| crystal | symmetry | method | elastic stiffness c33 [GPa] | elastic stiffness c44 [GPa] | Voigt-Reuss-Hill Poisson ratio ν_VRH | longitudinal sound speed in the polycrystalline material [km s⁻¹] | polycrystalline transverse sound velocity [km s⁻¹] | Debye temperature derived from elastic moduli [K] |
|---|---|---|---|---|---|---|---|---|
| NiCu6 | #148 | GGA-PBEsol | 312.7 | 56.04 | 0.336 | 5.323 | 2.647 | 396.0 |